Simulation summary

formula & symmetry & system & functional & remark & result \\
\hline
Cr3Si-type Nb$_3$Al & - & substitutional gold on the niobium site, 1/24 substitution & HSE06 & - & density of states within about 0.4 eV of the Fermi energy 0.744 states/eV per atom \\
Cu$_2$CrS$_4$ & - & free-standing 2D crystal & PBEsol & - & calculated max. energy gap near E$_F$ 0.356 eV; calculated ε(lowest unoccupied) − ε(highest occupied) 0.356 eV \\
Y2ScZr3N6 & C2/m & neutral N interstitial, 36-atom cell, from the pure elements & r²SCAN+D3(BJ) & - & energy of formation 2.6 eV \\
PdNiCuIn$_2$ & #156 & substitutional silver on the palladium site (next to 4 Cu, 4 In and 3 Ni), 25% Ag doping & r2SCAN & - & density of states within about 0.4 eV of the Fermi energy 0.451 states/eV per atom \\
Ni$_4$Zn & #166 & neutral vacancy on the nickel sublattice (next to 12 Ni), 35-atom supercell & PBEsol & - & average displacement of first-nearest-neighbor atoms away from the defect site -0.026 Å; maximum host-atom displacement 0.042 Å \\
Sr$_3$CuPtO$_6$ & #15 & substitutional niobium on the platinum site, 1/4 substitution & r2SCAN & not the ground state; doubtful & ΔE$_{sub}$ -6.7 eV \\
Bi$_2$Ge$_3$O$_9$ & #176 & substitutional phosphorus on the oxygen site (next to 1 Ge), 1/18 substitution & HISS & - & calculated ε(lowest unoccupied) − ε(highest occupied) 2.292 eV; total magnetic moment per cell 1 Bohr magnetons; maximum spin magnetic moment on a single atom 0.445 Bohr magnetons \\
Zr$_3$Cu$_4$Si$_4$ & #12 & substitutional tungsten on the zirconium site (12-fold site), 1/9 substitution & r²SCAN+SOC & - & ΔE$_{sub}$ 2.9 eV \\
W$_2$MoSi$_5$C$_8$ & #160 & substitutional germanium on the carbon site (site 1 of 8), 12.5% Ge doping & PBEsol & - & density of states within about 0.4 eV of the Fermi energy 0.393 states/eV per atom \\
CdHg$_2$Zn$_2$Te$_5$ & #119 & - & PBEsol & - & bulk modulus 45 GPa \\
V$_5$Se$_2$S$_2$ & #12 & neutral sulfur-on-selenium antisite, 27-site supercell, all Δμ = 0 relative to the elemental phases & HSE06 & doubtful: it includes the strain energy of another functional's geometry & energy of formation -0.5 eV \\
MgLu2TiO6 & R-3 & (11-20) surface, 5.4 Å film & r2SCAN & - & E$_{vac}$ − E$_{CBM}$ 2.6 eV \\
VPtGa & #107 & - & r²SCAN+SOC & - & density of states within about 0.2 eV of the Fermi energy 0.749 states/eV per atom; average electron speed at the Fermi level 2.437 10⁵ m/s \\
MgCdZnS$_3$ & #8 & neutral vacancy on the cadmium sublattice, 36-site supercell, all Δμ = 0 relative to the elemental phases & r²SCAN+rVV10 & - & energy of formation 4.7 eV \\
Cr4SbSe8 & R-3m & Te substituting for Se (3-fold site), 1 in 16 & r2SCAN & - & density of states within about 0.4 eV of the Fermi energy 0.331 states/eV per atom; near-E$_F$ spin polarization 73.94 %; total magnetic moment per cell 22.21 Bohr magnetons; maximum spin magnetic moment on a single atom 3.296 Bohr magnetons \\
SrScP & #129 & - & HSE06 & - & calculated band gap 0.0 eV \\
ordered Sn$_{0.125}$Si$_{0.875}$ & #121 & substitutional arsenic on the tin site, 1/4 substitution & PBEsol & - & ΔE$_{sub}$ 0.0 eV \\
CoNi4 & R-3m & (10-11) surface, 4.2 Å film & r2SCAN & - & avg. NN distance r$_{NN}$ 2.380 Å; film thickness (nucleus to nucleus) 3.413 Å; closest atom–atom distance 2.348 Å \\
Co3Pt13 & Amm2 & neutral Pt vacancy (site 2 of 7), 32-atom cell, Co-rich & PBEsol & - & energy of formation 1.1 eV \\
Co$_3$Ni & #221 & (111) surface, thickness t = 10.0 Å & rev-vdW-DF2 & - & density of states within about 0.2 eV of the Fermi energy 1.150 states/eV per atom; maximum spin magnetic moment on a single atom 1.685 Bohr magnetons \\
SrAuP & #187 & - & rev-vdW-DF2 & - & density of states within about 0.4 eV of the Fermi energy 0.186 states/eV per atom \\
Y$_2$Mo$_2$Ge$_2$C & #12 & (100) surface, thickness t = 9.2 Å & HSE06 & - & work function 3.4 eV \\
BaIr4In6 & - & (001) film, about 10 Å thick (on the ordered crystal's own axes), with Ga for the outermost In & r2SCAN & - & density of states within about 0.2 eV of the Fermi energy 0.625 states/eV per atom \\
Fe$_{11}$Co$_5$ & #123 & neutral vacancy on the iron sublattice (site 2 of 4), 32-atom supercell, Fe-rich conditions & PET-OMat-S (machine-learned potential) & - & energy of formation 1.8 eV \\
Nb$_2$CuSn & #123 & neutral vacancy on the niobium sublattice, 32-site supercell, all Δμ = 0 relative to the elemental phases & SevenNet-0 (machine-learned potential) & - & energy of formation 1.1 eV \\
CaLa2Te3 & P-3m1 & - & r2SCAN & - & a-axis length 4.561 Å; length of lattice vector c 11.23 Å \\
In$_2$AlN$_2$As & #156 & neutral vacancy on the indium sublattice (4-fold site), 24-atom supercell & PBEsol & - & density of states within about 0.4 eV of the Fermi energy 0.370 states/eV per atom \\
Ga$_7$P$_4$As$_2$Sb & #160 & substitutional indium on the gallium site (site 3 of 7), 1/21 substitution & HSE06 & - & calculated max. energy gap near E$_F$ 0.577 eV; calculated ε(lowest unoccupied) − ε(highest occupied) 0.577 eV \\
Nb$_2$MoGe$_2$ & #127 & - & PBEsol & - & V/N 16 Å³/atom \\
Pd$_5$BiSe & #123 & substitutional lead on the bismuth site, 1/4 substitution & r2SCAN & doubtful: the average over energy may be far from the value at the Fermi level itself, and can even change the other way & density of states within about 0.4 eV of the Fermi energy 0.597 states/eV per atom \\
Ba$_2$VPO$_7$ & #8 & neutral vacancy on the oxygen sublattice (site 1 of 5), 33-site supercell, all Δμ = 0 relative to the elemental phases & HSE06 & - & energy of formation 4.4 eV \\
HfZr$_5$P$_6$ & #12 & substitutional titanium on the zirconium site (site 3 of 3), 1/15 substitution & vdW-DF2 & - & density of states within about 0.4 eV of the Fermi energy 0.547 states/eV per atom \\